Computed values

Compound & Symmetry & Case & Method & Remark & Surface energy [J/m2] \\
\hline
Ta2Ni2GeSi & Pmc21, orthorhombic & (010) facet, 21.2 Å film & MS-B86bl & doubtful: it includes the strain energy of another functional's geometry & 2.55 \\
Ta5Mo4Pt & P4/mmm & (101) surface, 6.3 Å film & EAM (force field) & - & 2.48 \\